Simulation summary

Q: What does an independent-particle absorption spectrum (r²SCAN, shifted to G0W0's gap) give for SnWO4 (space group #14) (gap: G0W0, wavelength: 589, thickness: 500)?
A: The computed optical absorption edge minus bandgap is 0.03 eV, the index of refraction n for 589 nm light is 2.35 and the birefringence Δn at 589 nm is 0.150.

Q: What does an independent-particle absorption spectrum (r²SCAN+rVV10, shifted to HSE06's gap) give for Li2GeTe2 (space group #31) (gap: HSE06, wavelength: 1550, thickness: 500)?
A: The computed optical absorption edge minus bandgap is 0.05 eV, the index of refraction n for 1550 nm light is 4.12 and the birefringence Δn at 1550 nm is 1.241.

Task: estimate the an independent-particle absorption spectrum (r²SCAN+rVV10, shifted to HSE06's gap) result for NaNbTe2 (space group P63/mmc) (gap: HSE06, wavelength: 1064, thickness: 500).
Answer: computed optical absorption edge minus bandgap 0.31 eV and polarization anisotropy of the absorption onset 0.45 eV

Q: What does an independent-particle absorption spectrum (r²SCAN, shifted to HSE06's gap) give for MgInP3O9 (space group #188) (gap: HSE06, wavelength: 589, thickness: 500)?
A: The computed optical absorption edge minus bandgap is 0.10 eV, the index of refraction n for 589 nm light is 1.73 and the birefringence Δn at 589 nm is 0.064.

Task: estimate the an independent-particle absorption spectrum (r²SCAN, shifted to HSE06's gap) result for BaSn2Te2S (space group #6) (gap: HSE06, wavelength: 589, thickness: 500).
Answer: computed optical absorption edge minus bandgap 0.04 eV, index of refraction n for 589 nm light 4.23 and birefringence Δn at 589 nm 0.469

Q: What does an independent-particle absorption spectrum (r²SCAN+rVV10, shifted to G0W0's gap) give for NaBa3SnSb (space group Pmn21) (gap: G0W0, wavelength: 1064, thickness: 500)?
A: The computed optical absorption edge minus bandgap is 0.02 eV, the index of refraction n for 1064 nm light is 3.73 and the birefringence Δn at 1064 nm is 0.771.

Q: What does an independent-particle absorption spectrum (r²SCAN+rVV10, shifted to HSE06's gap) give for KAuTe (space group #51) (gap: HSE06, wavelength: 589, thickness: 500)?
A: The computed optical absorption edge minus bandgap is 1.07 eV and the polarization anisotropy of the absorption onset is 0.38 eV.

Q: What does an independent-particle absorption spectrum (r²SCAN+rVV10, shifted to HSE06's gap) give for SrAsBr (space group #11) (gap: HSE06, wavelength: 589, thickness: 500)?
A: The computed optical absorption edge minus bandgap is 1.51 eV, the index of refraction n for 589 nm light is 3.06 and the birefringence Δn at 589 nm is 0.707.

Q: What does an independent-particle absorption spectrum (r²SCAN, shifted to HSE06's gap) give for KVMoO6 (space group #9) (gap: HSE06, wavelength: 589, thickness: 500)?
A: The computed optical absorption edge minus bandgap is 0.05 eV, the polarization anisotropy of the absorption onset is 0.03 eV, the absorption coefficient at 589 nm is 0.00 per μm, the theoretical maximum solar cell efficiency for a film 500 nm thick is 0.2 %, the index of refraction n for 589 nm light is 2.26 and the birefringence Δn at 589 nm is 0.228.

Q: What does an independent-particle absorption spectrum (r²SCAN, shifted to HSE06's gap) give for Ca(SCN)2 (space group #113) (gap: HSE06, wavelength: 546, thickness: 500)?
A: The computed optical absorption edge minus bandgap is 0.24 eV and the polarization anisotropy of the absorption onset is 0.04 eV.

Q: What does an independent-particle absorption spectrum (r²SCAN, shifted to HSE06's gap) give for Rb3BN2 (space group #15) (gap: HSE06, wavelength: 589, thickness: 500)?
A: The computed optical absorption edge minus bandgap is 0.96 eV, the polarization anisotropy of the absorption onset is 0.33 eV, the absorption coefficient at 589 nm is 0.00 per μm, the theoretical maximum solar cell efficiency for a film 500 nm thick is 2.5 %, the index of refraction n for 589 nm light is 1.90 and the birefringence Δn at 589 nm is 0.188.

Q: What does an independent-particle absorption spectrum (r²SCAN, shifted to G0W0's gap) give for KGa5Sn8O16 (space group I-4) (gap: G0W0, wavelength: 589, thickness: 500)?
A: The computed optical absorption edge minus bandgap is 0.08 eV, the index of refraction n for 589 nm light is 1.86 and the birefringence Δn at 589 nm is 0.014.